Computed values

α-Li3N; Boltzmann transport at a constant relaxation time (r²SCAN's bands fitted to HSE06's, with spin-orbit coupling); conductivity effective mass m*_c at 600 K for a hole concentration of 10²¹ cm⁻³: 1.48 mₑ; CRTA Seebeck coefficient α at a p-type doping level of 10²¹ cm⁻³ and 600 K: 148 μV/K; n-type power factor anisotropy at 600 K (best-axis peak over worst-axis value at the same doping): 1.4; ratio of the maximum p-type power factor along the best axis to the worst-axis power factor at the same carrier concentration and 600 K: 9.5; complexity factor N_v*K* for n-type doping of 10²¹ carriers/cm³ at 600 K: 3.8; complexity factor N_v*K* for p-type doping of 10²¹ carriers/cm³ at 600 K: 2.9